Sc3CH3F8 (Cm) was studied in DFT (r2SCAN), where its heat of formation equals -3.1 eV/atom.

ordered InSb0.25As0.25P0.5 (I-4) was studied in r2SCAN+rVV10, where its heat of formation equals -0.3 eV/atom.

Within DFT (r2SCAN), CrRu3 (P63/mmc) is found to have a heat of formation of 0.0 eV/atom.

pyrochlore In2Ru2O7 was studied in r2SCAN+rVV10, where its heat of formation equals -1.5 eV/atom.